Task: estimate the HSE06 result for the (Ti_Zr + Mg_Zr) complex in monoclinic zirconium oxide [P2_1/c] (charge -1, spin 1/2, about C1 symmetry, nucleus: Zr with 7 O at 2.06 to 2.26 Å, 2.26 Å from the atom with the most spin) (remark: this charge is never the stable one; the isotropic part is numerically unsure by about 3 MHz; the isotropic part lacks core polarization).
Answer: ⁹¹Zr principal hyperfine coupling constant of smallest magnitude 10.8 MHz, A(⁹¹Zr) principal value (middle in magnitude) 11.5 MHz and largest-magnitude principal value of the ⁹¹Zr hyperfine tensor 12.4 MHz